tetragonal NaAlSi (space group No. 129) by GGA-PBEsol (remark: without LO-TO splitting) -> highest Γ-point phonon frequency 400 1/cm
tetragonal VO₂ (space group No. 88), lattice parameters set to NbO₂ values by HSE (remark: doubtful: differences from other cells or methods may come from unequal k-meshes, smearings or other settings) -> maximum local spin moment 0.877 μ_B
orthorhombic BaPbBi₂ (space group No. 63) by PET-MAD-S 1.6 (machine-learned potential) -> bulk modulus B 32 GPa
Hf4TaS9Te (space group P3m1) by r2SCAN+D3(BJ) -> electronic density of states near the Fermi level (within about 0.4 eV) 0.255 states/eV per atom
tetragonal CrCo₆Sn (space group No. 123) by rVV10 (remark: doubtful) -> E_form 0.08 eV per atom
PdTiNi2Ge2 (space group P-6m2) by r²SCAN -> mean atomic volume 13.8 Å³/atom
monoclinic Na₂ScTiO₄ (space group No. 10), (001) plane strained biaxially by +2.4% by PBEsol+DMFT -> maximum PM-phase persistent d-shell moment 0.941 μ_B, largest instantaneous d-shell magnetic moment 1.326 μ_B
triclinic SrAsP₂ (space group No. 2) by GLLB-SC -> average electron effective mass 0.38 m_0
Cd3Zn3S2Te4 (space group Pm) by GGA-PBEsol -> mean atomic volume 27.8 Å³/atom
orthorhombic LaCoSn₄ (space group No. 63) by GGA-PBEsol -> mean atomic volume 22.8 Å³/atom
LaCoSi2 (space group Cmcm), on the lattice of LaRhSi2 by vdW-DF3-opt2 -> electronic density of states near the Fermi level (within about 0.2 eV) 0.632 states/eV per atom
tetragonal Mg₄GaSn₅ (space group No. 123), +1% uniaxial deformation along [110] by r²SCAN -> unit cell dimension a 3.339 angstrom, c-axis lattice parameter 20.99 angstrom, ρ_calc 5.397 g/cm^3, ⟨dNN⟩ 3.141 angstrom, shortest Ga nearest-neighbour distance 3.138 angstrom, longest Ga bond length in the first coordination shell 3.339 angstrom